Simulation summary

formula & space group & case & theory & result \\
\hline
ordered chalcopyrite P$_2$SnZn & - & face: (1 0 0) & r2SCAN+rVV10 & surface energy γ of the (100) face with its energetically favored termination 0.93 J m⁻² \\
F$_{25}$Li$_2$Mg$_{22}$N$_7$ & P4/mmm & - & r2SCAN & atomic volume 10.6 A^3/atom \\
AgScTe$_2$ & Fd$\bar{3}$m & - & r2SCAN & atomic volume 26.9 A^3/atom \\
KY4Ge5 & Pmma & (001) surface & r2SCAN & surface energy per unit area 0.04 J m⁻² \\